Calculated properties

In$_{2}$TeS, two-dimensional (2D) nanosheet
functional: hybrid DFT (HSE06)
remark: doubtful: it includes the strain energy of another functional's geometry
alloy formation energy referenced to the corresponding InTe and InS sheets: 12.38 meV atom⁻¹